PBE+D3(BJ) run on Ag1 Al1 Au5 Sn1 [No. 160], at the lattice parameters of AgCu5AlSn finished: density of states within about 0.2 eV of the Fermi energy = 0.237 states/eV per atom
DFT (LDA) run on Ge1 O6 Sn1 Zn2 [No. 146], under uniaxial strain of +1% in the [0001] direction finished: lattice parameter a = 5.109 angstrom, lattice parameter c = 13.82 angstrom, density = 6.667 g/cm3, mean NN distance = 1.937 angstrom, shortest center-to-vertex distance in the O coordination polyhedron = 1.874 angstrom, largest O–ligand distance in the first coordination shell = 2.308 angstrom
DFT-r2SCAN run on Cs3La3Si2Br4 [Cc] finished: E_f = -1.32 eV per atom
PET-MAD-S 1.6+D3(BJ) (machine-learned potential) run on F1 Hg1 I1 [No. 115] finished: cell volume per atom = 26.7 Å³ per atom
DFT (LDA) run on Bi1 Nb1 O6 Rb2 [No. 225] (remark: doubtful: it includes the strain energy of another functional's geometry) finished: E_f = -2.09 eV per atom
HSE06@PBE run on Al1 As2 Ga2 Sb1 [No. 8], +0.75% [001]/[010] shear strain finished: calculated energy band gap = 0.69 eV
DFT-PBE run on Al11 Ba7 V2 [No. 164] finished: cell volume per atom = 27.2 Å³ per atom
DFT-PBEsol run on Mo1 O9 W2 [No. 65], (001) biaxial strain, ε = +3% (remark: doubtful: the gap is so narrow that the bands may be inverted) finished: directionally averaged hole effective mass (harmonic mean) = 1.915 m_0
SevenNet-0 (machine-learned potential) run on MgCd2Zn3O6 [C222] finished: G_VRH = 31.66 GPa, Young's modulus (Voigt–Reuss–Hill average) = 86.97 GPa
DFT-PBEsol run on As4 Cu12 S13 [No. 217], under biaxial strain of +2% in the (001) plane, other dimensions fixed finished: density of states within about 0.4 eV of the Fermi energy = 0.349 states/eV per atom, energy difference ΔE with respect to the unstrained lattice = 6.131 meV per atom, mean in-plane stress (negative in compression) = 2.937 GPa
DFT-r2SCAN run on Dy1 Ru1 Si1 [No. 62] finished: density of states within about 0.4 eV of the Fermi energy = 0.952 states/eV per atom, spin polarization near the Fermi level = -37.73 %, maximum local spin moment = 4.986 μ_B
DFT-PBEsol run on monoclinic WO3 [P21/c], -2.4% biaxial strain in the (100) plane finished: calculated energy band gap = 1.44 eV; vs experimental value: unstrained WO3 (P21/c): band gap 2.7 eV (indirect)